gas-phase H2O activation by RhCl(CO) through oxidative addition to yield RhH(OH)Cl(CO); ωB97M-V//ωB97X-D3(BJ) (remark: this method missed its lab check on activation energies); TS enthalpy relative to isolated reactants (triplet surface, T = 298 K): 157.7 kJ mol⁻¹
P4mm PbZr0.5Ti0.5O3(001) ferroelectric capacitor with RuO2-terminated SrRuO3(001) top and bottom electrodes in short circuit, 17 cation planes thick, ending in PbO, ordered alloy, cubic perovskite SrRuO3 strained to fit the film, abrupt single-domain model; RPBE on r2SCAN+rVV10 geometries (remark: the same calculation in r2SCAN+rVV10 missed its lab check; sensitive to spin; includes any change in the interface's bonding); ΔφBn on switching P from pointing toward the electrode to pointing away from it: 1.09 eV
amorphous HfO2 surface with an OH density of 6.7 nm⁻², reaction O-H* + HfCp2Me2 → O-Hf(C5H5)2Me* + CH4 (HfCp2Me2 = bis(cyclopentadienyl)dimethylhafnium) at a full inhibitor layer of acetylacetone (enol) (bound by Hacac + OH* → C5H7O2* + H2O; 3.3 per nm²), less one molecule per cell,, supercell area 1.19 nm², p_gas = 10 Pa; transition-state theory on rev-vdW-DF2//r2SCAN+rVV10 (remark: not checked against measurements; a higher saddle may lie on the way; a spectator ligand has slipped on or left its metal; an unconfirmed saddle; one patch of a glass that a learned potential made; the separated products may be too high; with estimated vibrations); common logarithm of the net per-site reaction rate in s⁻¹ at 150 °C, competition from other reactions ignored: -28.7; common logarithm of the net per-site reaction rate in s⁻¹ at 250 °C, competition from other reactions ignored: -23.7; common logarithm of the net per-site reaction rate in s⁻¹ at 350 °C, competition from other reactions ignored: -20.3
CH2CHCH(CH2)O adsorbed on Ir(111); r2SCAN+rVV10//rev-vdW-DF2 (remark: the same calculation in rev-vdW-DF2 missed its lab check); ΔEf (vs. CH4(g), H2O(g), H2(g)): 3.42 eV
missing oxygen atom in amorphous In-Ga-Zn oxide with In, Ga and Zn in the atomic ratio 1:2:1, 171-atom model no. 6; HISS (remark: a learned potential made the glass; not checked against measurements); (+2/0) charge transition level below the conduction band minimum, between the most stable site of each charge state: 0.26 eV
(0001) face of bare ruthenium, ordered monolayer of the carboxylic acid C13H23F3O2 (R-COOH → RCOO* + ½ H2, R = 12,12,12-trifluorododecyl), molecular coverage 3.17 nm⁻², 1 per periodic cell; rev-vdW-DF2 (remark: this kind of calculation missed its lab check; such tilts were far too large); angle between the chain axis and the surface normal: 56 deg
SF4 on partially silylated alpha-cristobalite SiO2(101) with 2.4 OSiMe3 and 2.4 OH per nm², molecular adsorption, coverage 0.61 nm⁻²; r2SCAN+rVV10 (remark: distant slab atoms move, so it may depend on the cell's size; one of several forms of this termination; at best metastable, as a reacted form is lower in r2SCAN+rVV10); shortest hydrogen bond donated by surface O-H groups, H···F distance: 1.74 Å; largest Δd(S-F) on adsorption: 0.093 Å
bare RuAl(110), Si atom (in SiH; bonded to H, and to 2 Ru of the surface) of reacted SiH2I2 (split into SiH (on Ru), H (on Ru), I (on Ru) and I (on Al and Ru)), coverage 1.00 per nm²; PBEsol ΔSCF on r2SCAN+rVV10 geometries (remark: its lab check passed, but had no case like this; other products may be lower); Si 2p3/2 binding energy (referenced to the Fermi level, calibrated to one measured line): 99.45 eV
initially bare Cu(100), after adsorbing 23.7 O per nm², reaction O(g) → O(surface), 1.01 nm² cell; rev-vdW-DF2//r2SCAN+rVV10 (remark: r2SCAN+rVV10 missed its lab check; a rebuilt layer, which a real surface needn't reach; its electronic state is in doubt; r2SCAN+rVV10's magnetism here may be an artefact); average reaction energy from zero to this coverage: -4.47 eV
TiN(111) covered by a complete O layer continuing the N sublattice, with H on one third of the O atoms, MoCl5 adsorbed, A = 0.93 nm² per cell; transition-state theory on rev-vdW-DF2//r2SCAN+rVV10 (remark: not checked against measurements; includes a rearrangement of the surface); Arrhenius activation energy of molecular desorption at 250 °C: 1.54 eV; log10 k_des (k_des in s⁻¹) for desorption of the intact molecule at 150 °C: -0.5; log10 k_des (k_des in s⁻¹) for desorption of the intact molecule at 250 °C: 3.0; log10 k_des (k_des in s⁻¹) for desorption of the intact molecule at 350 °C: 5.4; log10 k_des (k_des in s⁻¹) for desorption of the intact molecule at 450 °C: 7.1
H interstitial in an amorphous Ga-Zn mixed oxide (Ga:Zn = 1:2 by moles of metal), charge state q = -1, hydroxyl with r(O–Zn) = 2.00, 2.03, 2.05 Å and r(H···O) = 1.71 Å to the next O; r2SCAN (remark: a learned potential made the glass; this method's wavenumbers just missed their lab check); harmonic O-H stretching frequency: 3049 cm^-1; O-H bond length: 0.998 Å; Bader charge of H: 0.62 e
bare Si(001) slab with the (2×1) reconstruction, band of the Si-H stretch of SiH bonded to three Si (one mode per cell) at the reacting site after the step Si2H6(g) → Si2H5* + H* (at neighbouring atoms of two dimers in one row (bare Si and bare Ge)), in-plane cell area of 2.4 nm²; rev-vdW-DF2 (remark: not checked against measurements; the product may have lower forms); IR intensity per cell with the field normal to the surface: 11 km/mol
reaction SiCl2I* → SiClI* + Cl* on Si-terminated ZrSi2(021) (axes c < a < b); harmonic transition-state theory on r2SCAN+rVV10//rev-vdW-DF2 (remark: the same calculation in rev-vdW-DF2 missed its lab check on barriers; the barrier may be too low, as DFT didn't follow the whole path); log₁₀ of the forward rate constant kf (s⁻¹) at 200 °C: 7.8; log₁₀ of the forward rate constant kf (s⁻¹) at 300 °C: 8.5; log₁₀ of the forward rate constant kf (s⁻¹) at 400 °C: 9.1; lg(k_rev/s⁻¹) at 300 °C, site-normalised, unit coverages: 1.6
diamond-cubic Ge [Fd-3m, No. 227], Rh at a substitutional site (Rh_Ge), net magnetization 1 μB (q = 0), 0 μB (q = -1); HISS (remark: this method missed its lab check); (-/0) charge transition level above the VBM: 0.57 eV; (-/0) charge transition level below the CBM: 0.49 eV
amorphous ZrO2, one He atom, at one cell's bottleneck, in a ring of 4 Zr and 4 O atoms, centred 1.55 Å from the nearest atom of the undisturbed glass, closest contact He to O 2.03 Å; r2SCAN on r2SCAN+rVV10 geometries (remark: not checked against measurements; a learned potential made the glass; bonds of the glass change); permeation activation energy EP (maximum along the most favorable pathway through the glass, measured from the free gas): 1.81 eV; diffusion barrier (highest point on the lowest-barrier path through the glass, relative to the lowest-energy site): 1.41 eV
Al2O3 on the cation-terminated In0.5Ga0.5As(001) surface, O atom (bonded to 4 Al at 1.86 to 2.05 Å; 5.2 Å from the defect's centre; 5.2 Å into the amorphous Al2O3 from the interface) at an O vacancy (charge +2; 5.8 Å into the amorphous Al2O3 from the interface) in a stack; HSE06 (remark: one small model of the interface; the alloy is an ordered stand-in; atoms move off their sites); net charge on O from ground-state IAO population analysis: -0.85 e